Simulation summary

compound & case & functional & remark & result \\
\hline
the reaction Al(CH3CH(CH2)CH3)2(iPr-amd)* → Al(CH3CH(CH2)CH3)(iPr-amd)* + CH3CH(CH2)CH3* on Al/Cu-terminated θ-CuAl2(101) & iPr-amd: N,N'-diisopropylacetamidinate & r²SCAN+rVV10//rev-vdW-DF2 & the same calculation in rev-vdW-DF2 missed its lab check & reaction barrier measured from the adsorbed reactant 0.35 eV; E$_{TS}$ relative to the gas-phase reactant -0.92 eV \\
dissociation of adsorbed CH$_3$OH to adsorbed CH$_2$OH and H on Ru(10-15) with 1.8 preadsorbed acetylacetonate ligands per nm² & 1.69 nm² cell, acac: acetylacetonate & r²SCAN+rVV10//rev-vdW-DF2 & the same calculation in rev-vdW-DF2 missed its lab check on clean surfaces' barriers & reaction barrier measured from the adsorbed reactant 0.89 eV; E$_a$,rev (from separately adsorbed products) 1.03 eV \\
SiH(CH$_3$)$_3$(a) → SiH(CH$_3$)$_2$(a) + CH$_3$(a) on oxygen-precovered molybdenum (110) at 10.7 O nm⁻² & surface cell area 1.12 nm² & optB88-vdW//rev-vdW-DF2 & the same calculation in rev-vdW-DF2 missed its lab check on clean surfaces' barriers; the layer has a lower arrangement that the search missed; a lower path, on which other bonds change too, may exist; further bonds break past the saddle & reaction barrier measured from the adsorbed reactant 1.95 eV; E$_{TS}$ relative to the gas-phase reactant 0.65 eV \\
elementary step SiH$_3$Cl* → SiH$_3$* + Cl* on the F-precovered (5.1 per nm²) Si-terminated IrSi(011) surface, axes b < a < c & surface cell area 1.57 nm² & optB88-vdW//rev-vdW-DF2 & the same calculation in rev-vdW-DF2 missed its lab check on clean surfaces' barriers; it may split as it lands & reaction barrier measured from the adsorbed reactant 1.78 eV \\
reaction Zr(MeCp)* → Zr(cyclo[C(CH2)CHCHCHCH])* + H* on Al-terminated D023-ZrAl3(110) & - & r²SCAN+rVV10//rev-vdW-DF2 & the same calculation in rev-vdW-DF2 missed its lab check; the barrier may be too low, as DFT didn't follow the whole path & reaction barrier measured from the adsorbed reactant 1.00 eV \\
decomposition of surface-bound CHNH$_2$ to surface-bound CNH$_2$ and hydrogen adatom on Pt(111) & - & RPBE//rev-vdW-DF2 & - & reaction barrier measured from the adsorbed reactant 0.62 eV \\
reaction CoCp(CO)2* → Co(cyclo[CCHCHCHCH])(CO)2* + H* on Si-terminated CoSi2(111) precovered with 3.4 (Cp) per nm² & surface cell area 1.49 nm² & rev-vdW-DF2 & this method missed its lab check on clean surfaces' barriers; the barrier may be far too high, as the path may not begin at the reactant's lowest pose; the surface itself rearranges; the layer rearranges into a higher form than its reference, and a lower one may exist; the search may have missed a lower arrangement of the layer & reaction barrier measured from the adsorbed reactant 1.87 eV; E$_{TS}$ relative to the gas-phase reactant 1.23 eV \\
reaction Rh(C2H4)2(Cp)* → Rh(C2H4)2* + (Cp)* on Rh(211) precovered with 7.9 O per nm² & surface cell area 1.78 nm² & r²SCAN+rVV10//rev-vdW-DF2 & the same calculation in rev-vdW-DF2 missed its lab check on clean surfaces' barriers; the layer rearranges into a higher form than its reference, and a lower one may exist; an adsorbate's ring lies on the surface, and has nearly left its metal; an adsorbed state may be short-lived; only an estimate, as no saddle converged; the slab's lower magnetic state isn't used; the top lies below the separated reactants or products & reaction barrier measured from the adsorbed reactant -0.32 eV \\